First-principles data

## TaVGe₂ (C2/c)
DFT (r2SCAN) results
net magnetization: 0.00 μB/atom

## MoMn₄C₂ (P2₁)
DFT (r2SCAN) results
net magnetization: 0.00 μB/atom

## Zn₃BN₃ (R3m)
DFT (r2SCAN) results
net magnetization: 0.00 μB/atom

## NaTh2B3N6 (P-1)
r²SCAN+rVV10 results
net magnetization: 0.00 μB/atom

## Mg4Ti3VN8 (P63/mmc)
DFT (r2SCAN) results
remark: the magnetic order is undecided
net magnetization: 0.06 μB/atom

## Mn₃Co₂Ge₅ (P3m1)
DFT (r2SCAN) results
remark: the magnetic order is undecided
net magnetization: 1.13 μB/atom

## W₃S₇ (P2)
r²SCAN+rVV10 results
net magnetization: 0.00 μB/atom

## YCoSbO₆ (P1̄)
r²SCAN+U+rVV10 results
net magnetization: 0.00 μB/atom